{"compound": "YFBr2", "system": "V_Y^{0} in a sheet, supercell size: 36 atoms", "method": "r2SCAN+rVV10", "net magnetic moment of the simulation cell (spin only) [Bohr magnetons]": 1, "maximum local spin moment [Bohr magnetons]": 0.194}
{"compound": "tetragonal Mg3Pt12Au", "space_group": "P4/mmm, No. 123", "system": "Zn_Mg (site 1 of 2), 1 in every 6 substituted", "method": "BEEF-vdW", "substitution energy [eV]": 1.04}
{"compound": "Ti6MoCu", "space_group": "I4/mmm", "method": "SOGGA", "remark": "doubtful: it includes the strain energy of another functional's geometry", "ΔE_f [eV per atom]": -0.03}
{"compound": "rhombohedral Sc2AsO", "space_group": "R-3m, No. 166", "method": "SevenNet-0 (machine-learned potential)", "remark": "doubtful: it relaxed to a cell whose proportions differ from the given one's by over 8%", "elastic stiffness constant C44 [GPa]": 51.85, "Poisson's ratio (Voigt–Reuss–Hill average)": 0.362}